Calculated properties

With r2SCAN, we obtain for RuPtCuAl₃ (Cmmm, no. 65) (SL with (m, n) = (2, 2)) a crystal density of 9.014 g/cm^3, a mean nearest-neighbor separation of 2.538 Å, an a of 4.143 Å, a b of 12.47 Å, a cell parameter along the c axis of 12.57 Å and a mean Ru–neighbor distance (14 nearest neighbors) of 2.748 Å.

With MACE-MPA-0 (machine-learned potential), we obtain for AgCuCdSnSe₂S₂ (P4̄, no. 81) (SL with (m, n) = (2, 2)) a ΔHf of -0.36 eV/atom.